formula	system	functional	remark	c-axis longitudinal speed of sound under open-circuit conditions [km s⁻¹]
wurtzite GaN with 8.33% Li and 8.33% P on the cation sublattice	relaxed lattice parameters and positions (zero stress), one Ga40Li4P4N48 SQS, no configurational averaging	LDA	not checked against measurements	7.55
wurtzite AlN with 16.7% Ca and 16.7% Hf on the cation sublattice	film orientation (0001), -1% biaxial strain, Al32Ca8Hf8N48 simulation cell, one quasi-random structure	PBEsol	not checked against measurements	7.25
wurtzite Al0.83Sc0.17N doped with 4.17% Lu on the cation sites	relaxed lattice parameters and positions (zero stress), one Al38Sc8Lu2N48 SQS, no configurational averaging	HSE06	-	9.14
wurtzite Al0.67Sc0.33N doped with 12.5% Lu on the cation sites	relaxed lattice parameters and positions (zero stress), one Al26Sc16Lu6N48 SQS, no configurational averaging	LDA	-	7.12
wurtzite GaN doped with 50% Sc on the cation sites	film orientation (0001), +3% biaxial strain, Ga24Sc24N48 simulation cell, one quasi-random structure	r2SCAN	not checked against measurements	6.69
wurtzite GaN with Zn on 16.7% of the cation sites and Ti on 16.7% of the cation sites	(0001) film at +2% biaxial strain, one quasi-random Ga32Zn8Ti8N48 cell	LDA	not checked against measurements	7.21
wurtzite GaN with Ca on 16.7% of the cation sites and Zr on 16.7% of the cation sites	stress-free, one quasi-random Ga32Ca8Zr8N48 cell	LDA	not checked against measurements	6.56
wurtzite AlN with 25% Mg and 12.5% Ta on the cation sublattice	film orientation (0001), +2% biaxial strain, Al30Mg12Ta6N48 simulation cell, one quasi-random structure	PBEsol	not checked against measurements	7.20
wurtzite Al0.75Sc0.25N with Si on 6.25% of the cation sites and compensating vacancies on 2.08% of the cation sites	stress-free, one quasi-random Al32Sc12Si3N48 cell	PBEsol	-	8.89
wurtzite GaN doped with 8.33% Lu on the cation sites	film orientation (0001), +1% biaxial strain, Ga44Lu4N48 simulation cell, one quasi-random structure	r2SCAN	not checked against measurements	7.19
wurtzite GaN doped with 33.3% Lu on the cation sites	relaxed lattice parameters and positions (zero stress), one Ga32Lu16N48 SQS, no configurational averaging	LDA	not checked against measurements	5.66
wurtzite AlN with Sc on 25% of the cation sites	(0001) film at -1% biaxial strain, one quasi-random Al36Sc12N48 cell	LDA	not checked against measurements	9.32
wurtzite AlN with 12.5% Ca and 12.5% Ge on the cation sublattice	relaxed lattice parameters and positions (zero stress), one Al36Ca6Ge6N48 SQS, no configurational averaging	HSE06	-	9.63
wurtzite Al0.67Sc0.33N doped with 8.33% Y on the cation sites	film orientation (0001), -2% biaxial strain, Al28Sc16Y4N48 simulation cell, one quasi-random structure	r²SCAN+rVV10	not checked against measurements	8.64
wurtzite AlN doped with 4.17% B on the cation sites	film orientation (0001), +1% biaxial strain, Al46B2N48 simulation cell, one quasi-random structure	LDA	not checked against measurements	10.83
wurtzite ZnO with Li on 25% of the cation sites and In on 25% of the cation sites	stress-free, one quasi-random Zn24Li12In12O48 cell	LDA	not checked against measurements; the gap is narrow, which makes responses unsure	4.89